First-principles data

## Mo (Im-3m, #229), in tension along [110], other stresses relaxed
r2SCAN results
transverse strain (along [001], at 1% tensile strain): -0.2 %
transverse strain (along [001], at 2.5% tensile strain): -0.4 %
transverse strain (along [001], at 5% tensile strain): -0.7 %
transverse strain (along [001], at 7.5% tensile strain): -1.0 %
transverse strain (along [001], at 10% tensile strain): -1.3 %
transverse strain (along [001], at 12.5% tensile strain): -1.7 %

## polar orthorhombic (Pca21) Hf0.5Zr0.5O2, (111) film at -1% biaxial strain, one quasi-random Hf16Zr16O64 cell, uniform polarization reversal through the tetragonal structure
r2SCAN results
remark: the same calculation in r2SCAN+rVV10 missed its lab check; real films switch at far lower fields
intrinsic coercive field from the path's steepest slope (forward): 13.3 MV/cm
intrinsic coercive field from the path's steepest slope (backward): 13.9 MV/cm

## Re2P (Pnma, #62), r2SCAN structure, axes b < a < c
r2SCAN + SOC + Boltzmann transport with a constant mean free path results
remark: the same calculation in r2SCAN missed its lab check
apparent carrier density from the size of the mean Hall coefficient at 295 K: 15.8 ×10²² cm⁻³
Hall mobility at 295 K per nm of mean free path: 0.283 cm²/(V s)

## hydroxylated wurtzite ZnO(0001), with 5.6 bridging OH per nm², surface O atom (bonded to H and Zn; accepting an H bond from O; 0.6 Å above the adsorbate-free surface's top heavy atom) beside the adsorbed product of the step O-H* + HfCl4 → O-HfCl3* + HCl, coverage 0.92 per nm²
r2SCAN+rVV10 results
remark: the slab has an unscreened polarization field; the product may have lower forms
bond length O-H: 0.96 Å
bond length O-Zn: 1.92 Å
hydrogen-bond length from H to its acceptor (accepted from O): 1.41 Å

## amorphous Si2N2O (1.7 NH2/nm², 3.4 OH/nm², 3.4 NH/nm²), GeCl4 adsorbed, 1.18 nm² cell
transition-state theory on optB88-vdW//r2SCAN+rVV10 results
remark: not checked against measurements; includes a surface proton's move; one patch of a glass that a learned potential made; the slab has a lower form
Arrhenius activation energy of molecular desorption (250 °C): 0.68 eV
log10 of the rate constant of molecular desorption in s⁻¹ (150 °C): 9.5
log10 of the rate constant of molecular desorption in s⁻¹ (250 °C): 11.1
log10 of the rate constant of molecular desorption in s⁻¹ (350 °C): 12.1
log10 of the rate constant of molecular desorption in s⁻¹ (450 °C): 12.8

## In-Zn-O in the amorphous phase (In:Zn at. ratio 1:3), O atom (bonded to 3 In and 1 Zn; 3.25 Å from the defect) at an O vacancy (charge 0; the missing O was bonded to 2 In and 2 Zn; nearest metals In at 1.7 Å, Zn at 2.3 Å, In at 2.5 Å, Zn at 2.6 Å and Zn at 3.1 Å)
HSE06 on r2SCAN geometries results
remark: such values missed their lab check; a learned potential made the glass; it may ionize in a larger cell; includes a lasting rearrangement of the glass; the sign means little, as η is near 1
quadrupole coupling C_Q of ¹⁷O: -3.56 MHz

## bare Si(100) in the p(2×2) buckled-dimer reconstruction, surface Si atom (bonded to 3 Si, and to N of the adsorbate; 0.4 Å below the adsorbate-free surface's top heavy atom) beside intact adsorbed HNMe2, coverage 0.85 per nm²
HSE06 ΔSCF on r2SCAN+rVV10 geometries results
core-level Si 2p3/2 binding energy (from the vacuum level of the adsorbate-free surface, calibrated to one measured line): 105.04 eV
core-level Si 2p3/2 binding-energy shift (relative to the substrate's own line): 0.74 eV

## InGaZnO4 (P2/m, #10), nearest-neighbor N(O)–V(O) pair, with its cations ordered, on the O site with 2 Ga + 2 Zn neighbours at a mean 1.99 Å and the O site with 2 Ga + 2 Zn neighbours at a mean 1.99 Å, net spin 1 μB at charge +2 and 0 μB at charge +1, in a metastable form at charge +2
HISS results
remark: the pair isn't bound at some charges; such values missed their lab check
relaxation energy (charge +2, from the geometry of charge +1): 1.08 eV
Huang Rhys factor (charge +2, from the geometry of charge +1): 35
effective phonon energy (charge +2, along the +2/+1 configuration coordinate): 26 meV
relaxation energy (charge +1, from the geometry of charge +2): 1.31 eV
Huang Rhys factor (charge +1, from the geometry of charge +2): 35
effective phonon energy (charge +1, along the +2/+1 configuration coordinate): 34 meV